[HSE06 hybrid DFT] tetragonal ordered Ga0.25Sc0.25In0.5N [I-4m2]: calculated minimum vertical band gap = 1.799 eV
[OFR2] orthorhombic ZrNiGe [Pnma], under uniaxial strain of +2% in the [010] direction: calculated band gap E_g = 0.0 eV
[HSE06 hybrid DFT] tetragonal RbMg4Sb3 [P4/mmm], under uniaxial strain of -0.5% in the [001] direction: mean atomic volume = 31 Å3/atom
[r2SCAN meta-GGA] Zn3Ga3Si2TaO14 [P321], on the lattice of Zn3Al3Si2TaO14: calculated minimum vertical band gap = 3.840 eV